Simulation summary

Q: What does MACE-MPA-0 (machine-learned potential) give for Ca2SnS3O [No. 26]?
A: The maximum phonon frequency at Γ (simulation cell) is 355.9 1/cm.

Q: What does SevenNet-0 (machine-learned potential) give for Pu2AsP [No. 123]?
A: The maximum phonon frequency at Γ (simulation cell) is 182.1 1/cm and the E_mix (ref. PuAs and PuP, both Fm-3m) is 51.43 meV per atom.